the CaBGeP (1 0 0) surface [P4/nmm] (10.0 Å thick film) was studied in DFT-LDA (remark: doubtful), where its DOS near E_F (about ±0.2 eV) equals 0.262 states/eV per atom.
K4Se5S [Cm] was studied in r2SCAN+D3(BJ), where its mean atomic volume equals 29.5 Å^3/atom.
S_N^0 in In2NS [R-3m] (pure-element reservoirs, 28-atom supercell) was studied in MACE-MPA-0 (machine-learned potential), where its ΔE_f equals -1.15 eV.
Sb_W in WVS2Se2 [P3m1] (1 of 4 replaced) was studied in HSE06 hybrid DFT, where its total magnetic moment per cell equals 3.062 Bohr magnetons and its maximum site-projected spin moment equals 1.120 Bohr magnetons.
the MoN (11-20) surface [P63/mmc] (7.2 Å thick film) was studied in GGA-PBEsol (remark: doubtful: it includes the strain energy of another functional's geometry), where its surface energy γ equals 2.82 J/m^2.
The (11-20) surface of Sn3CGe2 [P3m1] (8.1 Å film) was studied in GGA-PBEsol, where its mean nearest-neighbor separation equals 2.401 Å, its extent of the slab's atomic coordinates along the surface normal equals 7.349 Å and its closest atom–atom distance equals 2.098 Å.
Vac_Mn^0 in CdMnSe2 [Cm] (32-site supercell) was studied in GGA-PBEsol (remark: doubtful: the moment doesn't fit the electron count, so bands are partly filled on this k-mesh), where its total magnetic moment per cell equals 4.502 Bohr magnetons and its maximum site-projected spin moment equals 3.992 Bohr magnetons.
the scheelite-type BiAsO4 (0 0 1) surface (11.6 Å thick film) was studied in GGA-PBEsol, where its CBM depth below vacuum equals 4.72 eV.
Within DFT-LDA, Bi_Si in SiGe3C4 [P-43m] (1 of 4 replaced) (remark: doubtful: the moment doesn't fit the electron count, so bands are partly filled on this k-mesh) is found to have a calculated widest gap in the density of states around E_F of 1.557 eV and a calculated gap between the highest occupied and lowest unoccupied levels of 0.000 eV.
Within r2SCAN+rVV10, a sheet of WMoO6 [Pmc21] (2 layers) is found to have a hole effective mass (harmonic mean over directions) of 1.187 m0.
Within HSE06 hybrid DFT, F substituting for O (2-fold site) in InVO3 [R32] (16.7% F) is found to have a total magnetic moment per cell of 5 Bohr magnetons and a maximum site-projected spin moment of 1.857 Bohr magnetons.
A freestanding sheet of Al2SeS [R3m] (1-layer) was studied in PBEsol+D3 (remark: doubtful), where its CBM depth below vacuum equals 4.04 eV.